Simulation summary

A W_Re center in scheelite-type RbReO₄ (1 in 8) was studied in DFT (r2SCAN), where its cell spin magnetic moment equals 1 μ_B and its largest on-site spin moment equals 0.222 μ_B. A (10-10) film of BaSr (about 11 Å thick) was studied in rMS-RPBEl, where its DOS near E_F (about ±0.2 eV) equals 1.720 states/eV per atom.